Computed values

According to PBE0-D3(BJ), the gas-phase reaction BiCl → Bi + Cl (remark: spin-orbit coupling is treated only roughly) has a reactant Bi-Cl distance to the leaving group of 2.432 Å, a total Wiberg-Mayer bond order to the dissociating ligand of 0.98, a relaxed force constant of the breaking bond of 202 N/m, a Bader charge of the leaving ligand in the reactant of -0.54 e and an unrelaxed electronic dissociation energy of 303 kJ mol⁻¹.